⅔ F + ⅓ H on diamond (111) at −1% strain was studied in DFT (PBEsol), where its ΔE_graft equals 0.700 eV per site. Within LDA, H/I-terminated Si(111) (H:I = 2:1, ε = +3%) is found to have a ΔE_graft of -0.273 eV per site, an IE of 5.01 eV and an E_vac − E_CBM of 4.73 eV. As/P-terminated Ge(111) (As:P = 2:1, ε = +0.7%) was studied in DFT (PBEsol), where its ΔE_graft equals 0.338 eV per site.